DFT results

bismuth orthophosphate (BiPO₄) (C2/c, No. 15), (121̄) face
functional: DFT (r2SCAN)
γ_surf: 0.65 J/m^2

CaIn intermetallic (Pm3̄m, No. 221), (110) face
functional: DFT (r2SCAN)
γ_surf: 0.69 J/m^2

Ti₄MnIn₂Al intermetallic (P4/mmm, No. 123), (100) face
functional: DFT (r2SCAN)
γ_surf: 1.52 J/m^2

titanium nickel stannide (TiNiSn) (P6₃mc, No. 186), (101̄3) face, treated as non-magnetic
functional: DFT (r2SCAN)
remark: may be polar
γ_surf: 1.88 J/m^2

I3 Li6 N1(331) slab (Fm3̄m, No. 225)
functional: DFT (r2SCAN)
remark: perhaps lowered by a distortion
γ_surf: 0.19 J/m^2

Bi1 Fe1 Mo1 O7 Sb1(112̄) slab (Cc, No. 9)
functional: r2SCAN+rVV10
remark: may be polar
γ_surf: 0.79 J/m^2

Nb₁₂MoSn₃ intermetallic (Pmmm, No. 47), (102) face
functional: DFT (r2SCAN)
γ_surf: 2.30 J/m^2

Lu₂TaMnC₃ (lutetium tantalum manganese carbide) (Cm, No. 8), (201̄) face
functional: DFT (r2SCAN)
γ_surf: 2.22 J/m^2